According to transition-state theory on PBEsol, a lone Au adatom on 3% biaxially compressed Rh(111) (remark: not checked against measurements; only a scale, as the barrier is under 3 kT) has a per-path rate constant for hopping in the lowest-barrier direction at 250 °C of 7.5e+10 s⁻¹ and a per-path rate constant for hopping in the lowest-barrier direction at 400 °C of 1.4e+11 s⁻¹.